Calculations on adsorbed HBr on bare Ru(0001) (coverage 0.99 per nm², reacted: split into Br (on Ru) and H (on Ru), 1 Br-H bond opened) with rev-vdW-DF2 (remark: the same calculation in r2SCAN+rVV10 missed its lab check; other products may be lower) yield an adsorption energy of the reacted state relative to the gas-phase molecule (negative if exothermic) of -2.68 eV.
Calculations on wurtzite Zn0.67Mg0.33O:Sn with 2.08% cation-site substitution and 2.08% of cation sites vacant for charge compensation (stress-free, Zn30Mg16SnO48 SQS supercell, one configuration, monodomain) with r2SCAN+rVV10 (remark: this method missed its lab check; uncertain, as one strain is very soft; linear only in small strains) yield a d31 piezoelectric coefficient of -21.5 pm/V and a d15 piezoelectric coefficient of -9.9 pm/V.
With r2SCAN, we obtain for the N–C complex (N_i–C_i) in 4H-carborundum (4H polytype, charge -1, C1 symmetry, local vibrational mode: the 3rd highest of 7) a squared amplitude of the normalized mass-weighted eigenvector on a C atom 1.45 Å from the defect N of 0.56, a kinetic energy distribution (KED) fraction for the N atom in the defect of 0.23, a kinetic energy distribution (KED) fraction for the C atom in the defect of 0.07, a squared amplitude of the normalized mass-weighted eigenvector on a Si atom 1.65 Å from the defect N of 0.03, a proportion of the vibrational mode's kinetic energy localised on one carbon atom 1.51 Å from the defect's carbon of 0.03 and a tilt of the defect N atom's oscillation direction away from the c-axis of 68 deg.
With optB88-vdW//r2SCAN+rVV10, we obtain for a full inhibitor layer of hexanethiol (bound by HexSH → C6H13* + S* + ½ H2) on Mo (110), bare (1.54 nm² supercell, coverage of 2.6 molecules/nm²) (remark: r2SCAN+rVV10 missed its lab check on layers' densities and losses; the first product reacted further; this form may be reached only by further steps) a layer-averaged reaction energy per molecule of -4.19 eV and a reaction energy for returning the most weakly bound molecule to the layer of -4.05 eV.
Calculations on SiBr4* on Si-terminated TaSi2(10-12) with rev-vdW-DF2 (remark: this method missed its lab check on binding energies) yield an adsorption free energy in the harmonic approximation at 200 °C and 10 Pa of 0.76 eV, an adsorption free energy in the harmonic approximation at 300 °C and 10 Pa of 1.01 eV and an adsorption free energy in the harmonic approximation at 400 °C and 10 Pa of 1.26 eV.
With harmonic transition-state theory on r2SCAN+rVV10//rev-vdW-DF2, we obtain for CH3C(CH3)NCCH* → CH3C(CH2)NCCH* + H* on Co/Si-terminated CoSi(100) (remark: the same calculation in rev-vdW-DF2 missed its lab check on barriers; the slab's lower magnetic state isn't used) a log10 of the forward rate coefficient in s⁻¹ at 200 °C of 10.6, a log10 of the forward rate coefficient in s⁻¹ at 300 °C of 10.9, a log10 of the forward rate coefficient in s⁻¹ at 400 °C of 11.0, a 300 °C reverse rate constant per site at unit coverages, log10(k/s⁻¹) of 9.5 and a log₁₀ of the surface reaction probability per collision from the gas phase at 300 °C of 0.0.
With HSE06 (partly with r2SCAN force constants) + T-matrix and Boltzmann transport, we obtain for a substitutional Cu impurity at the Ga site (CuGa) in 3C-gallium monophosphide (q = -2, defect density 1×10²⁰ cm⁻³, without phonon-carrier scattering) (remark: the same calculation in r2SCAN missed its lab check on dopants that give free carriers; the change in the bonds probably reaches beyond the atoms calculated) an average defect scattering rate of 0.5 THz phonons from mass contrast alone of 7e-05 ns⁻¹, an average defect scattering rate of 1 THz phonons from mass contrast alone of 0.0012 ns⁻¹, an average defect scattering rate of 1.5 THz phonons from mass contrast alone of 0.0078 ns⁻¹, an average defect scattering rate of 2 THz phonons from mass contrast alone of 0.036 ns⁻¹ and an average defect scattering rate of 3 THz phonons from mass contrast alone of 0.60 ns⁻¹.
Calculations on the A step (close-packed, with a square microfacet) on the (111) surface of cobalt disilicide (fluorite structure, unreconstructed, terrace ending in a whole Si-Co-Si layer, one layer high, from the vicinal (335) surface with terraces 11.9 Å wide, third lowest-energy edge termination in PBEsol at midway chemical potentials, whose least coordinated atom is Co with 4 neighbours, with 1 fewer Si atom per period than the crystal and its terraces would have, mean over the Co atoms with 7 neighbours within 2.76 Å) with PBEsol yield an outward displacement from the bulk position normal to the vicinal surface of 0.02 Å, an average change from bulk in the lengths of bonds to neighboring atoms of -0.5 % and an occupied d-band center relative to the Fermi level of -2.17 eV.
With r2SCAN, we obtain for a Zn atom (bonded to 4 O at 1.93 to 2.03 Å) in amorphous InGaZnO4 of low density (5.24 g/cm³) (defect-free, quenched sample 8) (remark: such values missed their lab check; a learned potential made the glass) a C_Q (e²qQ/h) of ⁶⁷Zn of 15.9 MHz and an EFG asymmetry parameter η of 0.43.
Calculations on Ti-doped polar orthorhombic ZrO2 (Pca2₁) with Ti on 12.5% of cation sites ((001) thin film under 0% biaxial strain, one quasirandom Zr28Ti4O64 supercell) with r2SCAN (remark: not checked against measurements) yield a mean strain-clamped static permittivity, electronic plus ionic of 32.5, a low-frequency dielectric constant along the growth direction at constant strain of 37.7, a mean high-frequency relative permittivity of 5.22, a static relative permittivity ε_r along the long axis a at constant strain of 24.2, a static dielectric tensor component ε_22 at constant strain of 35.5 and a κ along the polar axis c (static, fixed strain) of 37.7.
With transition-state theory on r2SCAN+rVV10 (no better than guessing on published processes), we obtain for the initial uptake of bis(ethylcyclopentadienyl)ruthenium after the inhibitor bis(dimethylamino)dimethylsilane (100 Pa; a layer with a one-molecule gap in each cell wherever it stays) on adsorbate-free TiN(100) versus a-Si3N4 with coverages of 4.3 NH2 nm⁻² and 4.3 NH nm⁻² (at 10 Pa precursor) (remark: this method missed its lab check on sticking probabilities; first steps on ideal surfaces, not a film's selectivity; one patch of a glass that a learned potential made; the slab has a lower form; this approach missed its lab check on selectivity; uptake on Si3N4 is rough; uptake on TiN(100) is rough) a decimal log of the ratio of uptake rates on TiN(100) and on Si3N4 at 150 °C of 17.9 and a decimal log of the ratio of uptake rates on TiN(100) and on Si3N4 at 250 °C of 14.6.
Calculations on Cs_i in a-SiCN:H ([H] = 39 at.%) (q = +1, cell-to-cell mean) with r2SCAN (remark: the glass is a bond-switching model) yield a Bader charge of Cs at the highest-energy point of the migration path of 0.87 e, a total spin magnetic moment at the top of the migration barrier of 0 Bohr magnetons, a d_NN(Cs) at the migration transition state of 2.53 Å and a glass strain energy at the top of the migration barrier of 0.69 eV.